compound, space group, case, theory, remark, result
Hf2Au2In, P42/mnm, -, DFT-PBEsol, -, electronic density of states near the Fermi level (within about 0.4 eV) 0.557 states/eV per atom; polycrystalline shear modulus in the Voigt-Reuss-Hill approximation 63.73 GPa; E_Hill 167.2 GPa; elastic stiffness c11 208.8 GPa; elastic stiffness c12 107.9 GPa; elastic stiffness c13 115.3 GPa
monoclinic V₆SiC₃, "P2₁/m, #11", "neutral vanadium-on-silicon antisite, supercell of 40 atoms", DFT-r2SCAN, -, electronic density of states near the Fermi level (within about 0.4 eV) 0.598 states/eV per atom
WMo5Ir4Pt2, Pmm2, -, DFT-r2SCAN, -, electronic density of states near the Fermi level (within about 0.4 eV) 0.615 states/eV per atom
tetragonal Sc₅Se₄S, "I4/m, #87", "Te_Se, 1 out of 12", DFT-PBEsol, -, electronic density of states near the Fermi level (within about 0.4 eV) 0.516 states/eV per atom
hexagonal TiFeSi, "P6̄2m, #189", "Ge_Si (next to 3 Fe and 6 Ti), 1 out of 9", DFT-PBEsol, "doubtful: the average over energy may be far from the value at the Fermi level itself, and can even change the other way", electronic density of states near the Fermi level (within about 0.4 eV) 0.665 states/eV per atom; spin polarization P close to the Fermi level 32.56 %
tetragonal Y₂GaSi₂, "P4/mbm, #127", "Sn_Ga, 1 out of 6", MS-PBEl, -, electronic density of states near the Fermi level (within about 0.4 eV) 0.368 states/eV per atom
tetragonal NbRh, "P4/mmm, #123", -, HISS, -, electronic density of states near the Fermi level (within about 0.4 eV) 0.663 states/eV per atom
rhombohedral V₄Mo₃, "R3̄m, #166", "neutral Va_V (site 2 of 2), supercell of 28 atoms", DFT-PBEsol, -, electronic density of states near the Fermi level (within about 0.4 eV) 0.997 states/eV per atom